Q: What does PET-OMAD-S (machine-learned potential) give for WMoAl<sub>10</sub> in #149?
A: The bulk elastic modulus is 133 GPa.

Task: estimate the GGA-PBEsol result for AgZn in #123 (starting from the P4/mmm structure).
Answer: bulk elastic modulus 114 GPa